Compound  System  Functional  Remark  Result
Si at the Σ17 (530)[001] symmetric tilt grain boundary in bcc Mo  one solute atom per 0.87 nm²  r2SCAN  not checked against measurements  free-surface segregation energy, ΔE_seg^FS, relative to substitutional solute in bulk Mo, for the lowest-energy site on either fracture surface (negative = segregation favored) -1.76 eV
Mn at the coincidence boundary between Mo (001) and TiN (001)  one solute atom per 0.79 nm², with TiN strained -0.7% and -0.7% to fit a 8:9 surface-cell match at 45° rotation  r2SCAN  not checked against measurements; an idealized interface, with no sites tried inside the TiN  E_seg^FS, solute from a bulk substitutional site in Mo to the TiN fracture surface (negative = binding) 1.60 eV